Calculated properties

r²SCAN predicts that MnLi$_{2}$N$_{2}$ [P$\bar{3}$m1, No. 164] (+1.5% uniaxial strain along [1-100]) has a max. atomic spin moment m$_{s}$ of 2.695 Bohr magnetons, an E$_{strained}$ − E$_{unstrained}$ of 1.851 meV atom⁻¹ and a uniaxial stress (tension positive) of 4.740 GPa.
PBEsol0 predicts that lead zirconate titanate 50/50 [P4/mmm, No. 123] (started as P4/mmm) (remark: doubtful: the step to a band edge, which was taken from another method's bands, may not hold here) has a computed lowest direct bandgap of 4.312 eV.
PBE predicts that CdPb$_{3}$SSe$_{3}$ [R3m, No. 160] (+1% biaxial strain in the (0001) plane) has an electron effective mass of 0.13 m0.
PBEsol predicts that YAgCs$_{2}$Cl$_{6}$ [Fm$\bar{3}$m, No. 225] (+2% biaxial strain in the (001) plane) has an E$_{strained}$ − E$_{unstrained}$ of 2.562 meV atom⁻¹ and an average in-plane stress (σ$_{xx}$ + σ$_{yy}$)/2 (tensile > 0) of 0.699 GPa.
GFN1-xTB (tight binding) gives MoSSe [Cm] (at 1 GPa) (remark: doubtful: it relaxed to a cell whose proportions differ from the given one's by over 8%) a V/N of 18.7 A^3/atom.
rVV10 gives ordered GaTe$_{0.25}$Se$_{0.75}$ [P3m1, No. 156] (+2.25% uniaxial strain along [11-20]) a frequency of the lowest Γ-point optical mode (negative values denote imaginary frequencies) of 16.00 1/cm.
PBE gives In8P6AsSb [Cm] (+2.25% shear strain between [001] and [010]) an average nearest-neighbor distance ⟨d$_{NN}$⟩ of 2.599 angstrom, a shortest In–X distance (X in the first shell) of 2.551 angstrom and a longest In–X distance (X = first-shell neighbor) of 2.814 angstrom.
PBE+D3(BJ) gives ZrV$_{3}$Se$_{6}$Te$_{2}$ [Pm, No. 6] an enthalpy of formation of -0.72 eV per atom.
PET-OMat-S (machine-learned potential) predicts that SnRu$_{3}$YSi [P$\bar{6}$m2, No. 187] (+1.2% biaxial strain in the (0001) plane) has a V/N of 18.3 A^3/atom.
GW (G₀W₀@PBE) gives SiGeO4 [Cmmm] (-1.5% biaxial strain in the (001) plane) a computed lowest direct bandgap of 5.816 eV.
PBE+D4 predicts that Na2HOI [Pnma] (remark: doubtful) has a directional harmonic mean hole mass ⟨1/m$_{h}$*⟩⁻¹ of 2.829 m0.
PBE gives Ga$_{4}$ZnMgO$_{8}$ [F$\bar{4}$3m, No. 216] (-2.4% biaxial strain in the (110) plane) a V/N of 10.5 A^3/atom.
PBE gives wurtzite gallium(III) phosphide (+0.75% biaxial strain in the (0001) plane) a frequency of the lowest Γ-point optical mode (negative values denote imaginary frequencies) of 77.32 1/cm.
MACE-MPA-0 (machine-learned potential) predicts that V4HfCN4 [R3m] has an enthalpy of formation of -1.06 eV per atom.
PBEsol gives ordered Ta$_{0.75}$Nb$_{0.25}$C [Fmmm, No. 69] a density of states within about 0.4 eV of the Fermi energy of 0.320 states/eV per atom.
r²SCAN predicts that PbScY [I4/mmm, No. 139] has a V/N of 27.2 A^3/atom.